We ran AM05 on Sc2CuGa2 (space group #12) (remark: doubtful: it includes the strain energy of another functional's geometry) and found that its E_f is -0.6 eV per atom. We ran BLYP on Zr8NbMoGa6 (space group #121) (remark: doubtful: it includes the strain energy of another functional's geometry) and found that its E_f is -0.4 eV per atom. We ran r2SCAN on Ti4Nb3 (space group I4/mmm) and found that its E_f is 0.1 eV per atom. We ran PBEsol on Ni6GaAl5 (space group #65) and found that its E_f is -0.6 eV per atom. We ran HSE06 on BaMoO4 (space group #11) and found that its E_f is -2.5 eV per atom. Measurements on BaMoO4 (I41/a) find a formation enthalpy of -370 kcal/mol (298 K). When InGa4BP6 (space group #8) is calculated with r2SCAN, the E_f is -0.3 eV per atom. When Hg2Zn3Se2STe2 (space group #8) is calculated with r2SCAN, the E_f is -0.5 eV per atom. We ran rSCAN on CsRbH2BrCl3 (space group #5) (remark: doubtful: it includes the strain energy of another functional's geometry) and found that its E_f is -1.4 eV per atom. We ran r2SCAN+rVV10 on a 2D form of Sn2Pt2SSe7 (space group #8) (1-layer-thick film) and found that its E_f is -0.4 eV per atom. We ran HSE06 on PbTiO3 (space group #12) and found that its E_f is -2.3 eV per atom. Experiment gives PbTiO3 (distorted CaTiO3 type, P4mm) a formation enthalpy of -286.5 kcal/mol (298 K). We ran HSE06 on Sn2SiSe4 (space group #8) and found that its E_f is -0.4 eV per atom. We ran r2SCAN on Rb2Mg2BiAs (space group #74) and found that its E_f is -0.7 eV per atom. When Sr6TiO8 (space group #225) is calculated with SevenNet-l3i5+D3(BJ) (machine-learned potential), the E_f is -2.9 eV per atom. When PdCu4 (space group C2/m) is calculated with PET-OMat-S (machine-learned potential), the E_f is -0.1 eV per atom. We ran SevenNet-0 (machine-learned potential) on NbTi2Te5Se (space group #8) (remark: doubtful: it includes the strain energy of another functional's geometry) and found that its E_f is -0.7 eV per atom. We ran PET-OMAD-S+D3(BJ) (machine-learned potential) on Ga8Te3Se5 (space group #8) and found that its E_f is -0.4 eV per atom. When a 2D form of MgMoF6 (space group #12) (1-layer-thick film) is calculated with rVV10, the E_f is -2.9 eV per atom. When Hf2TiN2 (space group C2/m) is calculated with PBEsol, the E_f is -1.6 eV per atom. When AgCd2GaTe4 (space group #6) is calculated with HSE06, the E_f is -0.4 eV per atom. We ran r2SCAN on Cs2SnCl2I2 (space group I4/mmm) and found that its E_f is -1.6 eV per atom. We ran PBEsol+SOC on Sc2HfGa (space group P4/mmm) (remark: doubtful: it includes the strain energy of another functional's geometry) and found that its E_f is -0.3 eV per atom. When Rh2ZnPdBi8 (space group #139) is calculated with r2SCAN+SOC, the E_f is -0.1 eV per atom. We ran HSE06 on Sr3LaPd4As4 (space group #12) and found that its E_f is -1.2 eV per atom. When Cs2LiDyBr6 (space group #123) is calculated with SOGGA11 (remark: doubtful: it includes the strain energy of another functional's geometry), the E_f is -1.4 eV per atom.